clean (111)-oriented Cu₂O surface, surface Cu atom (bonded to O, and to O of the adsorbate; 0.6 Å below the adsorbate-free surface's top heavy atom) beside intact adsorbed EtOH, coverage 0.81 × 10¹⁴ cm⁻²
functional: PBEsol ΔSCF on r²SCAN+rVV10 geometries
remark: its lab check passed, but had no case like this; another termination may be more stable; the surface is metastable, as it has a lower form; includes a rearrangement of the slab; less sure for a transition metal in a compound
EB(Cu 2p3/2) − EB(substrate Cu 2p3/2): 0.28 eV